Calculated properties

## KNaHfF6 [P312]
HSE06 results
elastic constant C33: 22.31 GPa
elastic constant C44: 11.23 GPa
Poisson's ratio (Hill average): 0.286
longitudinal speed of sound in a polycrystal: 3.132 km/s
transverse speed of sound in a polycrystal: 1.714 km/s
elastic Debye temperature: 216.5 K

## BaScSb [P4/nmm]
PBEsol results
elastic constant C33: 21.01 GPa
elastic constant C44: 7.26 GPa
Drude plasma energy (mean over directions): 1.779 eV
Drude plasma energy (in the basal plane): 1.879 eV
resistivity times mean free path, ρλ (mean over directions): 28.20 10⁻¹⁶ Ω m²
resistivity times mean free path, ρλ (in the basal plane): 26.84 10⁻¹⁶ Ω m²

## Ti4RuAlC2 [P-6m2]
PBEsol results
elastic constant C33: 311.7 GPa
elastic constant C44: 53.18 GPa
Poisson's ratio (Hill average): 0.292
longitudinal speed of sound in a polycrystal: 7.252 km/s
transverse speed of sound in a polycrystal: 3.928 km/s
elastic Debye temperature: 556.2 K

## In4Ga2N5As [P3m1]
PBEsol results
elastic constant C33: 220.6 GPa
elastic constant C44: 22.45 GPa
Poisson's ratio (Hill average): 0.361
Vickers hardness (empirical estimate): 5.451 GPa
longitudinal speed of sound in a polycrystal: 5.030 km/s
transverse speed of sound in a polycrystal: 2.347 km/s

## Sr4AuGa [P4/mmm]
PBEsol results
elastic constant C33: 27.95 GPa
elastic constant C44: 11.53 GPa
Drude plasma energy (mean over directions): 3.430 eV
Drude plasma energy (in the basal plane): 3.507 eV
Drude plasma energy (along c): 3.272 eV
resistivity times mean free path, ρλ (mean over directions): 19.49 10⁻¹⁶ Ω m²

## Ti3Pt2Si [P4/mmm]
HSE06 results
elastic constant C33: 339.9 GPa
elastic constant C44: 93.00 GPa
Poisson's ratio (Hill average): 0.322
longitudinal speed of sound in a polycrystal: 5.311 km/s
transverse speed of sound in a polycrystal: 2.721 km/s
elastic Debye temperature: 369.4 K

## Rb3TeO3F3 [R3]
PBEsol results
elastic constant C33: 35.33 GPa
elastic constant C44: 17.81 GPa
Poisson's ratio (Hill average): 0.315
longitudinal speed of sound in a polycrystal: 3.424 km/s
transverse speed of sound in a polycrystal: 1.778 km/s
elastic Debye temperature: 222.0 K

## NbNi3Si4 [R3]
PBEsol results
elastic constant C33: 285.8 GPa
elastic constant C44: 59.75 GPa
Poisson's ratio (Hill average): 0.345
longitudinal speed of sound in a polycrystal: 6.362 km/s
transverse speed of sound in a polycrystal: 3.095 km/s
elastic Debye temperature: 446.2 K